Formula & Space group & Case & Method & Remark & Surface energy [J/m^2] \\
\hline
(121) intermetallic Co$_4$Rh surface & I4/m, tetragonal & - & DFT (r2SCAN) & - & 2.20 \\
(10-10) Li$_2$Ca$_2$NdLuF$_{12}$ surface & P3, trigonal & - & DFT (r2SCAN) & - & 0.69 \\
(111) intermetallic Mn$_2$FeRu surface & P4/mmm, tetragonal & - & DFT (r2SCAN) & - & 2.07 \\
(010) beta-CrPO$_4$ surface & - & - & r²SCAN+U & - & 1.12 \\
(11-3) SrLaMnSbO$_6$ surface & Pc, monoclinic & - & r²SCAN+U & - & 1.25 \\
TiCo2Be & R-3m & (01-18) surface & DFT (r2SCAN) & - & 2.54 \\
(0001) Mg$_2$NF surface & R-3m, rhombohedral & - & DFT (r2SCAN) & - & 0.65 \\
Cs8CrO5(N3)3F & P1 & (010) surface, no spin & r²SCAN+rVV10 & perhaps lowered by a distortion & 0.28 \\